H-Ge(110) with one Ge-H bond on each topmost Ge atom, recoil ejection of H from the surface, 3.397 eV primary knock-on atom H in the topmost position, 1 H–Ge bond to the slab, directed along the normal toward vacuum, 1.36 nm² cell, 0 K, one simulation by r²SCAN molecular dynamics → peak retarding force on the recoiling hydrogen atom 2.49 eV/Å, displacement of H along the outward surface normal at the maximum restoring force 0.62 angstrom, polar angle of the outgoing velocity as the H comes free 37 deg, in-plane kinetic energy of H on leaving the surface 0.12 eV, slab kinetic energy as the H atom clears the surface 0.02 eV, largest slab-atom displacement at the moment the ejected H comes clear 0.03 angstrom
Si(111), with one H on each top Si atom, then modified (added HF: 5.2 per nm²), recoil ejection of H from the surface, kick along the outward normal to the H atom, which has 1 H-Si bond to the surface and lies 1.44 Å below the highest atom, 1.15 nm² cell at 0 K, one trajectory after a recoil of 4.168 eV by r²SCAN molecular dynamics → peak retarding force on the recoiling hydrogen atom 2.73 eV/Å, displacement of H along the outward surface normal at the maximum restoring force 1.15 angstrom, polar angle of the outgoing velocity as the H comes free 74 deg, in-plane kinetic energy of H on leaving the surface 0.24 eV, slab kinetic energy as the H atom clears the surface 0.07 eV, largest slab-atom displacement at the moment the ejected H comes clear 0.91 angstrom